First-principles data

Task: estimate the r2SCAN+SOC result for the (010) surface of Ca3Zn2As4 in C2/m (6.2 Å film).
Answer: valence band maximum below the vacuum level 3.52 eV

Q: What does BLYP give for the (1 0 0) surface of orthorhombic rubidium bisulfide in Cmcm, no. 63 (4.9 Å thick)?
A: The valence band maximum below the vacuum level is 4.37 eV.

Task: estimate the HISS result for the (010) surface of HfMnO4 in P2/c (15.4 Å film) (remark: not the ground state).
Answer: valence band maximum below the vacuum level 9.33 eV

Q: What does r2SCAN+SOC give for the (11-20) surface of Rb2LiAlF6 in P-3m1 (5.9 Å film)?
A: The valence band maximum below the vacuum level is 7.53 eV.

Task: estimate the rVV10 result for an isolated sheet of trigonal Cl1 Sb1 Se1 in P3m1, no. 156 (thickness of 3 layers) (remark: doubtful).
Answer: valence band maximum below the vacuum level 4.63 eV

Q: What does DFT-r2SCAN give for the (0 1 0) surface of monoclinic Al2 Ga2 In1 Sb5 in Cm, no. 8 (8.8 Å thick)?
A: The valence band maximum below the vacuum level is 4.92 eV.

Q: What does HISS+SOC give for the (1 1 0) surface of orthorhombic O3 Pt1 Sr1 in Cmcm, no. 63 (6.1 Å thick)?
A: The valence band maximum below the vacuum level is 6.04 eV.

Task: estimate the WC result for the (1 0 1) surface of tetragonal Bi2 Ca1 F8 in I4/mmm, no. 139 (10.0 Å thick).
Answer: valence band maximum below the vacuum level 7.74 eV

Task: estimate the HISS result for the (10-11) surface of trigonal dilithium hexafluorozirconate (9.5 Å thick).
Answer: valence band maximum below the vacuum level 12.26 eV

Task: estimate the DFT (LDA) result for the (010) surface of Ag2ClBr in Fmm2 (11.8 Å film).
Answer: valence band maximum below the vacuum level 6.19 eV

Q: What does r2SCAN+D3(BJ)-ATM give for the (11-20) surface of Rb2AgRhCl6 in P-3m1 (10.4 Å film)?
A: The valence band maximum below the vacuum level is 5.69 eV.

Task: estimate the DFT-HSE06 result for the (11-20) surface of trigonal O6 Po1 Pt1 Sr1 in P312, no. 149 (8.1 Å thick).
Answer: valence band maximum below the vacuum level 6.71 eV

Task: estimate the r2SCAN+SOC result for the (1 0 0) surface of orthorhombic Mg3 S2 Se1 in Immm, no. 71 (3.7 Å thick).
Answer: valence band maximum below the vacuum level 5.71 eV

Q: What does rev-vdW-DF2 give for an isolated sheet of rhombohedral Br1 H1 I1 Y1 in R3m, no. 160 (number of layers: 1) (remark: doubtful)?
A: The valence band maximum below the vacuum level is 6.42 eV.

Task: estimate the TASK result for a sheet of Na2UI6 in R-3 (1 layer).
Answer: valence band maximum below the vacuum level 6.13 eV

Q: What does DFT-HSE06 give for the (1 1 0) surface of monoclinic Cl3 Cr1 Rb1 in C2/c, no. 15 (12.0 Å thick) (remark: not the ground state)?
A: The valence band maximum below the vacuum level is 5.31 eV.